Computed values

Compound	System	Functional	Remark	Polar soft-mode frequency ωSM along a [cm-1]	Soft-mode frequency (E ∥ b) [cm-1]	Soft-mode frequency (E ∥ c) [cm-1]	Fraction of the a-axis ionic permittivity due to the soft mode	b-axis soft-mode contribution normalized to the b-axis ionic dielectric constant	Proportion of the ionic dielectric response along c arising from the soft phonon
BaTiO3-based perovskite alloy with 1 Ga on the Ti sublattice and 1 F on the O sublattice per 8 formula units	lowest-energy configuration found, zero stress, space group Cm, pseudocubic axes with a ≤ b ≤ c	r²SCAN+rVV10	this method missed its lab check; the cell is polar, so this may be a frozen ferroelectric's response	116	116	166	0.21	0.21	0.30
rutile-structured TiO2 with 2 aluminum substituted for titanium and 1 missing oxygen atom per 16 formula units	most stable configuration found, (110)-oriented film, +1% in-plane biaxial strain, Cm symmetry, axes of the ideal rutile cell, a ≤ b	GGA-PBEsol	the same calculation in r2SCAN+rVV10 missed its lab check; the rutile cell can't hold a distortion that may lower it; for one orientation of the dopants; the cell is polar, so this may be a frozen ferroelectric's response; r2SCAN+rVV10 missed a lab check of how strain shifts anatase's soft mode; undoped rutile TiO2 comes out much too soft	67	67	87	0.40	0.40	0.36
(Zn, Ta) co-doped rutile TiO2 with 1 Zn and 2 Ta on Ti sites in 8 formula units	most stable configuration found, fully relaxed cell, orthorhombic Imm2, parent rutile axes with a ≤ b	r²SCAN+rVV10	this method missed its lab check; functionals disagree on whether it's polar; the cell is polar, so this may be a frozen ferroelectric's response; undoped rutile TiO2 comes out much too soft	57	57	87	0.48	0.48	0.10
rutile TiO2	(111) film clamped to the lattice of RuO2, space group Cm, the ideal rutile cell's axes a ≤ b	GGA-PBEsol	the same calculation in r2SCAN+rVV10 missed its lab check; its symmetry isn't settled; r2SCAN+rVV10 missed a lab check of how strain shifts anatase's soft mode; undoped rutile TiO2 comes out much too soft	84	84	10	0.41	0.41	0.21
Ruddlesden-Popper Ba3Ti2O7	(001) film at -2% biaxial strain, space group I4/mmm, the ideal Ruddlesden-Popper cell's axes a ≤ b	LDA	the same calculation in r2SCAN+rVV10 missed its lab check; r2SCAN+rVV10 missed a lab check of how strain shifts anatase's soft mode	160	160	142	0.49	0.49	0.19
rutile TiO2	(100) film at -2% biaxial strain, space group Pnnm, the ideal rutile cell's axes	LDA	the same calculation in r2SCAN+rVV10 missed its lab check; r2SCAN+rVV10 missed a lab check of how strain shifts anatase's soft mode; undoped rutile TiO2 comes out much too soft	135	162	171	0.97	0.95	1
rutile TiO2	(100) film clamped to the lattice of WO2, space group C2, the ideal rutile cell's axes	LDA	the same calculation in r2SCAN+rVV10 missed its lab check; one mode may be slightly unstable; r2SCAN+rVV10 missed a lab check of how strain shifts anatase's soft mode; undoped rutile TiO2 comes out much too soft	165	128	174	0.70	0.33	0.97
Ruddlesden-Popper Ca2HfO4	(001) film at 0% biaxial strain, space group Pbca, the ideal Ruddlesden-Popper cell's axes a ≤ b	LDA	the same calculation in r2SCAN+rVV10 missed its lab check; r2SCAN+rVV10 missed a lab check of how strain shifts anatase's soft mode	89	89	191	0.14	0.14	0.27
rutile-structured TiO2 with Gd-for-Ti and F-for-O substitutions (1 and 1, respectively, per 8-f.u. supercell)	space group P1, lowest-energy configuration sampled, fully relaxed at zero pressure, a ≤ b in the parent rutile frame	r²SCAN+rVV10	this method missed its lab check; the cell is polar, so this may be a frozen ferroelectric's response; undoped rutile TiO2 comes out much too soft	33	33	97	0.11	0.20	0.11
anatase-type TiO2 containing 1 oxygen vacancy and 2 Ti-site Bi for every 12 formula units	energetically preferred among sampled configurations, mechanically free, P1 structure, axes a ≤ b of the anatase parent cell	LDA	the same calculation in r2SCAN+rVV10 missed its lab check; the anatase cell is partly reconstructed	276	473	316	0.13	0.09	0.08
perovskite SrTiO3 with 4 Sr replaced by Ca in a supercell of 8 formula units	one quasi-random cell, (110) film clamped to the lattice of SrRuO3, space group Pm, pseudocubic axes a ≤ b	LDA	the same calculation in r2SCAN+rVV10 missed its lab check; the perovskite cell's tilts and polarity may come from its cation order; functionals give different space groups; for one orientation of the dopants; the cell is polar, so this may be a frozen ferroelectric's response; r2SCAN+rVV10 missed a lab check of how strain shifts anatase's soft mode; omits the quantum motion that keeps real SrTiO3 non-polar	49	72	65	0.61	0.15	0.88
perovskite-phase SrSnO3	Pnma phase, (001) film biaxially strained by +3%, pseudocubic setting with a ≤ b	LDA	the same calculation in r2SCAN+rVV10 missed its lab check; r2SCAN+rVV10 missed a lab check of how strain shifts anatase's soft mode	147	147	133	0.16	0.16	0.44
perovskite SrTiO3 with 1 La for Sr and 1 Li for Sr in 4 formula units	lowest arrangement found, stress-free, space group Cm, pseudocubic axes a ≤ b ≤ c	r²SCAN+rVV10	this method missed its lab check; the cell is polar, so this may be a frozen ferroelectric's response; omits the quantum motion that keeps real SrTiO3 non-polar	106	156	156	0.13	0.22	0.11
perovskite SrTiO3 with 1 Ti replaced by Zr in a supercell of 4 formula units	film orientation: (110), biaxial strain: +2%, SG: P1, axes: pseudocubic, a ≤ b	r²SCAN+rVV10	this method missed its lab check; for one orientation of the dopants; the cell is polar, so this may be a frozen ferroelectric's response; r2SCAN+rVV10 missed a lab check of how strain shifts anatase's soft mode; omits the quantum motion that keeps real SrTiO3 non-polar	45	160	271	0.22	0.12	0.26
rutile TiO2–ZrO2 with (001) superlattice ordering	1 and 1 cation planes in turn, stress-free, space group Cmc21, the ideal rutile cell's axes a ≤ b	r²SCAN+rVV10	this method missed its lab check; the cell is polar, so this may be a frozen ferroelectric's response; undoped rutile TiO2 comes out much too soft	185	185	42	0.41	0.41	0.31
rutile-structured TiO2 with 2 yttrium substituted for titanium and 1 missing oxygen atom per 16 formula units	space group P1, lowest-energy configuration sampled, fully relaxed at zero pressure, a ≤ b in the parent rutile frame	LDA	the same calculation in r2SCAN+rVV10 missed its lab check; the rutile cell is partly reconstructed; the rutile cell can't hold a distortion that may lower it; the cell is polar, so this may be a frozen ferroelectric's response; undoped rutile TiO2 comes out much too soft	57	53	53	0.16	0.12	0.38
tantalum-doped TiO2 (anatase) with titanium vacancies (Ti sites per 12 f.u.: 4 substituted, 1 empty)	energetically preferred among sampled configurations, mechanically free, P1 structure, axes a ≤ b of the anatase parent cell	LDA	the same calculation in r2SCAN+rVV10 missed its lab check	61	189	311	0.21	0.23	0.24
perovskite KTaO3	(001) film at -3% biaxial strain, space group P4mm, pseudocubic axes a ≤ b	GGA-PBEsol	the same calculation in r2SCAN+rVV10 missed its lab check; functionals give different space groups; r2SCAN+rVV10 missed a lab check of how strain shifts anatase's soft mode; the soft mode is very sensitive to the pseudopotentials	172	172	278	0.34	0.34	0.76
rutile-structured TiO2 with 2 gallium substituted for titanium and 1 missing oxygen atom per 12 formula units	lowest arrangement found, stress-free, space group Pmm2, the ideal rutile cell's axes a ≤ b	LDA	the same calculation in r2SCAN+rVV10 missed its lab check; the cell is polar, so this may be a frozen ferroelectric's response; undoped rutile TiO2 comes out much too soft	66	66	66	0.22	0.22	0.68
rutile-structured TiO2 with 2 gallium substituted for titanium and 1 missing oxygen atom per 8 formula units	lowest-energy configuration sampled, (001) thin film at +2% biaxial epitaxial strain, space group P1, axes referred to ideal rutile with a ≤ b	LDA	the same calculation in r2SCAN+rVV10 missed its lab check; the cell is polar, so this may be a frozen ferroelectric's response; r2SCAN+rVV10 missed a lab check of how strain shifts anatase's soft mode; undoped rutile TiO2 comes out much too soft	28	28	145	0.58	0.60	0.16
rutile TiO2–HfO2 with (001) superlattice ordering	3 and 1 cation planes in turn, stress-free, space group Imma, the ideal rutile cell's axes a ≤ b	GGA-PBEsol	the same calculation in r2SCAN+rVV10 missed its lab check; undoped rutile TiO2 comes out much too soft	166	166	51	0.71	0.71	0.73
(Ga, Mo) co-doped rutile TiO2 with 2 Ga and 1 Mo on Ti sites in 8 formula units	most stable configuration found, fully relaxed cell, orthorhombic Imm2, parent rutile axes with a ≤ b	LDA	the same calculation in r2SCAN+rVV10 missed its lab check; the cell is polar, so this may be a frozen ferroelectric's response; undoped rutile TiO2 comes out much too soft	76	76	131	0.45	0.45	0.39
RP-type layered perovskite Ba3Hf2O7	(001) film at +2% biaxial strain, space group Cmcm, the ideal Ruddlesden-Popper cell's axes a ≤ b	GGA-PBEsol	the same calculation in r2SCAN+rVV10 missed its lab check; functionals give different space groups; r2SCAN+rVV10 missed a lab check of how strain shifts anatase's soft mode	76	76	117	0.43	0.43	0.28
yttrium-doped TiO2 anatase with interstitial hydrogen (2 Y in place of Ti and 2 H_int in 8 formula units)	energetically preferred among sampled configurations, mechanically free, P1 structure, axes a ≤ b of the anatase parent cell	GGA-PBEsol	the same calculation in r2SCAN+rVV10 missed its lab check; the anatase cell is partly reconstructed	77	92	227	0.14	0.14	0.18